Computed values

Formula  Symmetry  System  Method  Remark  Substitution energy [eV]
Nb3Mo5  Im-3m, no. 229  substitutional zirconium on the niobium site, 1 in 12  DFT-PBEsol  -  0.3
AgCuCdSnSe4  I-4, no. 82  substitutional chlorine on the selenium site, 1 in 20  vdW-DF3-opt2  doubtful: it includes the strain energy of another functional's geometry  -0.5
SrZn2P2  P-3m1  In substituting for Zn, 1 in 12  DFT (LDA)  doubtful: it includes the strain energy of another functional's geometry  1.1
Sc4SbS3  P6_3/mmc, no. 194  substitutional lead on the antimony site, 1 in 6  OFR2  doubtful: it includes the strain energy of another functional's geometry  1.3
Sc3HfC2Sb2  P3m1, no. 156  substitutional lutetium on the scandium site (site 2 of 3), 1 in 12  MS-B86bl  doubtful: it includes the strain energy of another functional's geometry  0.2
Mg2YPd3  P4/mmm, no. 123  substitutional calcium on the yttrium site, 1 in 4  DFT-PBEsol  -  0.5
AuCuSn2  P-1, no. 2  substitutional arsenic on the tin site (site 3 of 3), 1 in 12  vdW-DF-cx  doubtful: it includes the strain energy of another functional's geometry  0.5
Ag2BiO3  Pnn2, no. 34  substitutional zinc on the silver site (3-fold site), 1 in 8  DFT (r2SCAN)  -  -2.0
triclinic CaGe2O5  -  substitutional rhenium on the calcium site, 1 in 4  OFR2  doubtful: it includes the strain energy of another functional's geometry  9.6
Zn2Si3O8  C2/m, no. 12  substitutional hydrogen on the oxygen site (site 1 of 4), 1 in 24  SevenNet-0 (machine-learned potential)  -  4.1
Cs3H2F  Immm, no. 71  substitutional barium on the cesium site (site 2 of 2), 1 in 27  r2SCAN+SOC  doubtful  0.1
PbSe2  I4/mcm, no. 140  substitutional lutetium on the lead site, 1 in 8  PET-OMat-S (machine-learned potential)  -  -2.7